Computed values

crystal; space group; system; theory; remark; result
HfZrO4; Pc; W replacing Hf adjacent to a missing O atom, polar orthorhombic phase, Hf and Zr in alternate (001) planes, charge +2, on the O site with 2 Hf at 2.13 to 2.25 Å and 2 Zr at 2.13 to 2.26 Å; DFT (r2SCAN); "such values missed their lab check, which had only other elements; the ground state's spin is unsure"; "zirconium 3d initial-state core-level shift (CLS) in binding energy with respect to the pristine crystal, for the one atom with the lower value among 2 inequivalent types 2.7 Å from the center of the defect 0.18 eV; initial-state ΔE_B(Zr 3d) w.r.t. perfect crystal (one atom at r = 2.7 Å from defect center, higher-valued of 2 site types at this r) 0.32 eV"
stepped Ir(100) surface with a single In adatom at a close-packed step; -; -; transition-state theory on PBEsol with r2SCAN+rVV10's prefactor; the same calculation in r2SCAN+rVV10 missed its lab check on barriers; "Γ_edge per path for hops along the step foot at 25 °C 83000 s⁻¹; Γ_edge per path for hops along the step foot at 100 °C 2.7e+06 s⁻¹; Γ_edge per path for hops along the step foot at 250 °C 1.4e+08 s⁻¹; Γ_edge per path for hops along the step foot at 400 °C 1.3e+09 s⁻¹"
α-cristobalite SiO2(101) with 4.9 single silanols per nm²; -; "band of the Zr-O stretch of OH bonded to Zr (mixed with the bend of OH bonded to Zr; 2 modes per cell) at the reacting site before the step Zr-O-H* + HfCl4 → Zr-O-HfCl3* + HCl (earlier: ZrCl4 binds at O-H and loses Cl as HCl, then H2O replaces the grafted group's Cl with OH, releasing HCl (three times)), 1.6 nm² cell"; DFT (PBEsol); "not checked against measurements; less sure, as it couples to atoms that were held; rough, from few k-points"; per-cell infrared absorption intensity summed over x and y in the surface plane 320 km/mol
4H-SiC; P63mc; native C interstitial adjacent to a H interstitial, net spin 0 μB at charge +1 and 1 μB at charge 0; HISS; such barriers missed their lab check, and real ones can be far lower; "classical electron capture barrier at charge +1 from the configuration coordinate diagram 1.30 eV; Marcus barrier for conduction-band electron capture by the +1 charge state 1.26 eV; classical hole-capture energy barrier from the crossing of the configuration-coordinate curves, initial charge 0 0.60 eV; nonradiative hole capture barrier in the Marcus approximation, charge state 0 before capture 0.50 eV"
clean RuAl(110) surface; -; ordered monolayer of the thiol C6H5F9S (R-SH → RS* + ½ H2, R = 1H,1H,2H,2H-perfluorohexyl), 3.19 molecules per nm², 2 per cell; optB88-vdW on rev-vdW-DF2 geometries; "this kind of calculation missed its lab check; r2SCAN+rVV10's magnetism here may be an artefact; such changes were mostly too negative; noisy by about 0.05 eV"; Φ_coated − Φ_uncoated 0.28 eV
gaseous MoCl4(NMe2); -; name: tetrachloro(dimethylamido)molybdenum; G0W0@ωB97X-D3(BJ)//ωB97X-D3(BJ); not checked against measurements; "binding energy of the occupied level numbered 13 from the HOMO, degenerate sets counted once 14.2 eV; binding energy of the occupied level numbered 14 from the HOMO, degenerate sets counted once 14.6 eV; binding energy of the occupied level numbered 15 from the HOMO, degenerate sets counted once 15.2 eV; binding energy of the occupied level numbered 16 from the HOMO, degenerate sets counted once 16.8 eV; binding energy of the occupied level numbered 17 from the HOMO, degenerate sets counted once 17.0 eV; binding energy of the occupied level numbered 18 from the HOMO, degenerate sets counted once 17.3 eV"
gaseous WF5(NiPr2); -; name: (diisopropylamido)pentafluorotungsten; binary-encounter-Bethe (BEB) theory on G0W0 levels//ωB97X-D3(BJ); not checked against measurements; "k_ion (Maxwellian electrons, k_BT = 2 eV) 2.4e-16 m³/s; k_ion (Maxwellian electrons, k_BT = 3 eV) 2.7e-15 m³/s; k_ion (Maxwellian electrons, k_BT = 5 eV) 2.4e-14 m³/s; k_ion (Maxwellian electrons, k_BT = 10 eV) 1.5e-13 m³/s"
m-ZrO2; -; Ge replacing Zr adjacent to N replacing O, charge 0, spin 1/2, on the O site with 3 Zr at a mean 2.09 Å, about C1 symmetry, nucleus: Ge with 5 O at 1.86 to 2.07 Å and 1 N at 1.93 Å, part of the defect, 1.93 Å from the atom with the most spin; PBEsol on HSE06 geometries; "this charge is never the stable one; the isotropic part lacks core polarization"; "isotropic hyperfine coupling A_iso of the ⁷³Ge nucleus 23.0 MHz; ⁷³Ge anisotropic hf coupling A_aniso (A∥ = A_iso + 2A_aniso) 0.36 MHz"
amorphous Ga-Zn oxide (Ga:Zn = 5:1); -; "O atom (bonded to 2 Ga and 1 Zn; 3.76 Å from the defect) at an O vacancy holding two H (charge +2; as one H on metal and a hydroxyl; the missing O was bonded to 3 Ga; nearest metals Ga at 1.8 Å, Ga at 2.0 Å, Ga at 2.2 Å, Ga at 3.1 Å and Zn at 3.6 Å)"; HSE06 on r2SCAN geometries; "such values missed their lab check; a learned potential made the glass; the sign means little, as η is near 1"; nuclear quadrupole coupling constant C_Q of ¹⁷O -5.52 MHz
Rh; Fm-3m; in compression along [110], other stresses relaxed; DFT (r2SCAN); -; "elastic strain energy per atom under a compressive strain of 0.8% 1.2 meV per atom; elastic strain energy per atom under a compressive strain of 2% 8.0 meV per atom; elastic strain energy per atom under a compressive strain of 4% 34.4 meV per atom; elastic strain energy per atom under a compressive strain of 6% 83.3 meV per atom; elastic strain energy per atom under a compressive strain of 8% 158.4 meV per atom; elastic strain energy per atom under a compressive strain of 10% 264.3 meV per atom"
clean InN(10-10) surface; -; "reaction N2H4(g) → NH2* + NH2* (dissociative adsorption; NH2 goes to the N atom and NH2 to the In atom) at two bonded surface atoms (bare In and bare N), 1.61 nm² cell"; r2SCAN+rVV10; -; "zero-point correction to E_a from the adsorbed state -0.20 eV; ZPE correction to the transition state energy, referenced to the separated reactants -0.13 eV; zero-point vibrational energy (ZPVE) correction to the adsorption energy of the reactant before it reacts 0.06 eV; difference in zero-point energy between the product and the separated reactants (product minus reactants) 0.00 eV"
hydroxylated α-Al2O3(0001) with a bridging OH density of 15.3 nm⁻²; -; "band of the bend of OH bonded to two Al (mixed with the bend of OH bonded to two Al and Hf; the highest in wavenumber of 3 such; one mode per cell) at the reacting site before the step O-H* + (O)2HfCl2* → (O)3HfCl* + HCl (earlier: HfCl4 binds at O-H and loses Cl as HCl, then the grafted group loses Cl as HCl to another O-H), 1.4 nm² cell"; r2SCAN+rVV10; not checked against measurements; I_IR per cell (E ⊥ surface) 0.0 km/mol
zincblende CdTe; -; Ir replacing Cd; hybrid DFT (HSE06); a charge may not be stable; highest thermodynamically stable charge state 2 e
gaseous Ga(SiCl3)Cl2; -; name: dichloro(trichlorosilyl)gallium; binary-encounter-Bethe (BEB) theory on G0W0 levels//ωB97X-D3(BJ); this method missed its lab check; maximum total electron ionization cross section σ_max 21.7 Å²
monoclinic Ga2O3; -; Si replacing O, threefold (two tetrahedral Ga neighbors) O site, neutral, Si relaxed off the site, 1e20 defects/cm³, 300 K, relaxation-time approximation; PBEsol (partly with r2SCAN force constants) + T-matrix and Boltzmann transport; the same calculation in r2SCAN missed its lab check; "frequency below which phonons contribute 50% of κ_L 1.9 THz; MFP below which phonons contribute 50% of the lattice thermal conductivity 86 nm"
initially bare cubic TaN(100), then modified (N replaced by O: 1.3 per nm²); -; recoil ejection of O from the surface, kick along the outward normal to the O atom, which has 1 O-Ta bond to the surface and is outermost, 0.77 nm² cell at 0 K; r2SCAN+rVV10 on r2SCAN geometries; "not checked against measurements; may be of another electronic state than r2SCAN's"; neutral O removal energy at frozen geometry 8.95 eV
amorphous mixed oxide of indium, gallium and zinc in the atomic proportions 4:1:1; -; "Ga atom (bonded to 4 O; 3.53 Å from the defect) at interstitial H (charge -1; as H on metal; nearest metals In at 1.9 Å, In at 2.0 Å, In at 2.7 Å, In at 2.9 Å and In at 3.5 Å)"; HSE06 on r2SCAN geometries; "such values missed their lab check; a learned potential made the glass; usually not the lowest form at this charge"; ⁷¹Ga quadrupolar coupling constant C_Q 10.0 MHz
amorphous In-Ga-Zn oxide (In:Ga:Zn = 3:1:1); -; "Zn atom (bonded to 6 O; 2.56 Å from the defect) at interstitial H (charge +1; as a hydroxyl; nearest metals In at 2.4 Å, Zn at 2.5 Å, Zn at 2.6 Å, In at 2.6 Å and In at 2.6 Å)"; HSE06 on r2SCAN geometries; "such values missed their lab check; a learned potential made the glass"; QCC C_Q for Zn-67 -15.7 MHz
Ge(001)-(2×1):Cl surface, apart from the reacting sites; -; reaction AsH2C(CH3)3(g) → AsHC(CH3)3* + H* (dissociative adsorption) at the two atoms of one dimer (bare Ge and bare Ge), 2.56 nm² cell; rev-vdW-DF2//r2SCAN+rVV10; not checked against measurements; "pre-reaction adsorption energy, negative when bound -1.67 eV; reaction energy with the separated reactants as the zero of energy, to the product -1.54 eV"
intermediate in the aqueous oxidation of the Si-Si bond of Si(OH)3-SiH2F (a cluster model of silicon) by peracetic acid; -; "3 further explicit waters, etchant at 1 mol/L, multistep oxidation; at this point: with the bond whole"; B3LYP-D4/C-PCM; -; distance between the central Si and the leaving Si 2.349 Å
gaseous Sb(OH); -; name: hydroxoantimony; binary-encounter-Bethe (BEB) theory on G0W0 levels//ωB97X-D3(BJ); not checked against measurements; "k_ion (Maxwellian electrons, k_BT = 2 eV) 5.4e-16 m³/s; k_ion (Maxwellian electrons, k_BT = 3 eV) 3.1e-15 m³/s; k_ion (Maxwellian electrons, k_BT = 5 eV) 1.5e-14 m³/s; k_ion (Maxwellian electrons, k_BT = 10 eV) 6.1e-14 m³/s"
pre-reactive complex for the protonolysis reaction Ti(OH)2I2 + H2O → Ti(OH)3I + HI in the gas phase; -; singlet; ωB97M-V//ωB97X-D3(BJ); not checked against measurements; H_rel (298 K, separated reactants as zero) -46.2 kJ/mol
amorphous Si2N2O with 1.7 NH2, 3.4 OH and 3.4 NH per nm²; -; reaction NH2* + MeOH → OMe* + NH3 (surface group's replacement), 1.18 nm² cell; rev-vdW-DF2//r2SCAN+rVV10; "not checked against measurements; its edge-sharing tetrahedra may be unusually reactive; one patch of a glass that a learned potential made"; "TS energy relative to isolated reactants 0.31 eV; backward barrier from an intermediate 1.15 eV"
originally adsorbate-free NiSi(010) (space group setting Pnma, shortest cell edge b) after an uptake of 14.2 N atoms/nm²; -; 1.13 nm² cell; r2SCAN+rVV10; "a rebuilt layer, which a real surface needn't reach; the starting surface has a lower form"; "avg. Bader partial charge prior to modification, surface Si binding 3 added N 0.37 e; mean Bader charge of surface Si bonded to 3 added N, after modification 2.62 e; d_bb(Si–Ni), mean over intact back bonds, before modification, surface Si bonded to 3 added N 2.371 Å; mean Si–Ni back-bond length after modification, intact back bonds of surface Si bonded to 3 added N 2.414 Å"